CaBiSc2O6 (space group R3) by HSE06 -> maximum magnitude of the atomic-sphere moment μ(O) 0.20 μ_B, maximum magnitude of the atomic-sphere moment μ(Bi) 0.12 μ_B
La2NiZn7 (space group P-4m2) by r²SCAN -> distance between the nearest nickel and zinc atoms 2.47 Å, nearest-neighbour spacing d(Zn–Zn) 2.47 Å, distance between the nearest lanthanum and nickel atoms 3.21 Å
lithium perchlorate (LiClO4) (space group Pnma) by r2SCAN shifted to the HSE06 gap -> refractive index extrapolated to infinite wavelength 1.59, ε_inf 2.52, index of refraction at 589 nm 1.60, zero-frequency electronic birefringence Δn(0) 0.011, Δn(589 nm) 0.012, Abbe's number 78
thiospinel Ni2CoS4 by r2SCAN+SOC -> Ni orbital magnetic moment (spin quantization axis along a) 0.037 μ_B, Co orbital magnetic moment (spin quantization axis along a) 0.075 μ_B
Np3CmO8 (space group P-1) by r2SCAN+U -> energy above the convex hull 15 meV/atom, mass density 11.21 g/cm3, total magnetic moment 15 μB per formula unit
AuCrSe4 (space group P2/m) by r²SCAN -> linear pressure coefficient of E_g -58.1 meV/GPa, theoretical ∂E_g/∂(ln V) 2.36 eV, theoretical direct-gap volume deformation potential a_V 0.63 eV, volume dependence of the magnetic moment, ∂ln m/∂ln V 0.31, bulk modulus B 40.6 GPa
BaAuCmSe3 (space group Cmcm) by r2SCAN+rVV10 -> separation of the two highest valence bands in the VBM spin channel 0.03 eV
BaZr2O5 (space group C2/m) by r²SCAN -> second-order elastic constant C11 185 GPa, second-order elastic constant C12 95.2 GPa, second-order elastic constant C13 88.5 GPa, second-order elastic constant C22 285 GPa, second-order elastic constant C23 93.3 GPa, second-order elastic constant C33 151 GPa